[r2SCAN and HSE06] gadolinium pyrogermanate (Gd2Ge2O7) (#92): highest polar longitudinal optical phonon frequency = 887 cm-1
[r2SCAN+U] NbVF6 (P-1) (remark: without LO-TO splitting): highest phonon wavenumber at q = 0 (without LO–TO splitting) = 567 cm-1